Computed values

## Ti3AgCu4 [Pmm2], neutral Ti vacancy (next to 2 Ag, 7 Cu and 3 Ti), 32-atom cell
DFT-PBEsol results
density of states within about 0.4 eV of the Fermi energy: 0.846 states/eV per atom

## NbFe2In [Fm-3m], (110) surface, 4.3 Å film
r²SCAN+SOC results
density of states within about 0.2 eV of the Fermi energy: 1.044 states/eV per atom
largest local spin magnetic moment μ_spin: 2.746 μB
largest single-atom μ_orb (magnitude): 0.065 μB

## In4S3Se3 [C2], (100) surface, 19.6 Å film
DFT-HSE06 results
surface energy per unit area: 0.31 J m⁻²

## MgCrFe2B4 [Pmmm], substitutional C on the B site (CB) (3-fold site), 1 in 16
MACE-MPA-0 (machine-learned potential) results
ΔE_sub: 1.47 eV

## ScWN3 [P2_1/m], (010) surface, 3.5 Å film
DFT-HSE06 results
electron affinity (EA): 2.53 eV

## In3GaAl2P6 [Cm], neutral vacancy on the P sublattice (VP) (site 5 of 6), 36-atom cell
DFT-HSE06 results
calculated widest DOS gap near the Fermi level E_F: 1.212 eV
calculated energy of the lowest unoccupied state relative to the highest occupied state: 0.000 eV

## Pa3P4 [I-43d], neutral vacancy on the Pa sublattice (VPa), 28-atom cell
r²SCAN-L results
density of states within about 0.4 eV of the Fermi energy: 1.282 states/eV per atom

## Sc2GaAl2N5 [R3m], substitutional Hg on the Al site (HgAl) (site 2 of 2), 1 in 8
DFT-r2SCAN results
ΔE_sub: 8.04 eV

## NbIr7 [Fm-3m], neutral Nb vacancy, 32-atom cell
DFT-r2SCAN results
density of states within about 0.4 eV of the Fermi energy: 0.758 states/eV per atom

## YNi4As2 [P4_2/mnm], neutral vacancy on the Y sublattice (VY), 28-atom cell
PBEsol+DMFT results
maximum long-time d-shell magnetic moment in the paramagnetic phase: 0.117 μB
largest unscreened (instantaneous) d-shell local moment: 1.014 μB

## In8P4As3Sb [P3m1]
DFT-r2SCAN results
a-axis length: 4.275 Å
cell length c: 28.19 Å

## Mg2CdZnS4 [I-42m], substitutional Sb on the Cd site (SbCd), 1 in 5
r²SCAN+D3(BJ)-ATM results
net spin magnetic moment per cell: 1 μB
largest local spin magnetic moment μ_spin: 0.314 μB